First-principles data

compound; symmetry; system; theory; remark; result
Li2Tc2N3H; P63/mmc; -; HSE06 hybrid DFT; -; V/N 8.9 Å³ per atom
AuCuSeO₄; #1; -; r2SCAN+rVV10; -; "decomposition energy ΔEd (compound minus competing phases) 49 meV atom⁻¹; cohesion energy 3.74 eV per atom; density of states at the Fermi level 0.04 per eV per atom"
MoVC; #18; -; r2SCAN meta-GGA; -; heat of formation -0.38 eV per atom
Ni₂Nb₃Si₃; #63; -; r2SCAN meta-GGA; -; heat of formation -0.75 eV per atom
B14Se5; Cm; -; QSGW with the vertex; -; "vertex-corrected QSGW band gap 3.54 eV; minimum vertical gap Eg,dir at the vertex-corrected QSGW level 3.76 eV"
FeMnCuO₄; #91; -; PBE0; -; "computed smallest valence-to-conduction band separation at the same k-point 3.55 eV; density 5.27 g/cm³; decomposition energy ΔEd (compound minus competing phases) -17 meV atom⁻¹"
W₂MgP₆; #6; -; the learned potential PET-MAD, at its own relaxed structure and not DFT's; -; "volume V after geometry optimisation with a machine-learned force field 17.26 Å³ per atom; E_f (MLIP energies, MLIP-relaxed geometries) -0.311 eV per atom; ΔE_MLIP vs. competing phases (all phases MLIP-relaxed) 132 meV atom⁻¹"
GaFeTi; #62; -; r2SCAN meta-GGA; -; magnetic moment 0.58 μ_B/atom
Gd2RuO5; C2/c; -; r2SCAN meta-GGA; -; "density 7.81 g/cm³; decomposition energy ΔEd (compound minus competing phases) 98 meV atom⁻¹; cohesion energy 6.30 eV per atom"
WSe₃; #143; -; r2SCAN+rVV10; -; V/N 22.7 Å³ per atom
rutile-type IrO₂; -; -; r2SCAN meta-GGA; -; magnetic moment 0.00 μ_B/atom
Ga₅Fe₆Nb; #65; double counting: fixed, bands: pbesol, kelvin: 600; PBEsol+DMFT at 600 K with a fixed double counting; -; magnetic-ion contribution to the states at the poorer edge of the DMFT gap (0 if there is no gap or a wide band sets it) 0.00 %
Ag₃B₂; #123; -; r2SCAN meta-GGA; -; "density 8.23 g/cm³; decomposition energy ΔEd (compound minus competing phases) 393 meV atom⁻¹; cohesion energy 3.81 eV per atom; density of states at the Fermi level 0.26 per eV per atom"
AlGeAsO4; P-1; no spin; r2SCAN+rVV10; -; "density 4.63 g/cm³; cohesion energy 5.16 eV per atom; density of states at the Fermi level 0.011 per eV per atom"
Sc₂Ba₃P₄; #142; -; r2SCAN meta-GGA; -; heat of formation -1.36 eV per atom
InTiC; #129; -; r2SCAN meta-GGA; -; V/N 16.0 Å³ per atom
SnC₂; #164; spin polarisation off; r2SCAN meta-GGA; -; V/N 20.8 Å³ per atom
Cr₃Zr₂Si₅; #128; -; r2SCAN meta-GGA; -; "max. atomic moment 1.56 Bohr magnetons; μ0M 0.00 T; unsigned degree of spin polarisation at EF 0.00 %; energy advantage of parallel spin alignment over the best alternative arrangement -23 meV per magnetic atom"
TiMnCu₂O₆; #10; -; PET-OMat, harmonic, on a structure that the potential relaxed and DFT didn't; -; "lowest Γ-point optical phonon frequency from a machine-learned potential (negative if imaginary) -17 cm-1; maximum phonon frequency at Γ from a machine-learned interatomic potential (no NAC) 770 cm-1; lowest phonon frequency at cell-doubling wavevectors from a machine-learning potential (negative if imaginary) -18 cm-1; largest imaginary phonon frequency from a machine-learning potential (given as negative, 0 if none) -18 cm-1; highest phonon frequency from a machine-learned interatomic potential 773 cm-1"
MgB₂C₂; #64; -; r2SCAN meta-GGA; -; heat of formation -0.23 eV per atom
Ti₂SiN₄; #55; -; r2SCAN meta-GGA; -; magnetic moment 0.00 μ_B/atom
Sn₂Bi₄Te₉; #12; spin polarisation off; r2SCAN+rVV10; -; V/N 34.0 Å³ per atom
NaHgAs; Pnma; -; r2SCAN+rVV10; -; V/N 22.7 Å³ per atom
ZnCoMn₂; #44; -; r2SCAN meta-GGA; the magnetic order is undecided; magnetic moment 0.00 μ_B/atom